Computed values

melt-quenched amorphous InGaZnO4 (quench rate 3 K/ps), Zn atom (bonded to 4 O; 3.88 Å from the defect) at interstitial H (charge +1; as a hydroxyl; nearest metals Zn at 2.4 Å, In at 2.6 Å, In at 2.7 Å, Zn at 2.9 Å and Zn at 3.0 Å)
functional: LAK on r2SCAN geometries
remark: such values missed their lab check; a learned potential made the glass
⁶⁷Zn C_Q: 35.5 MHz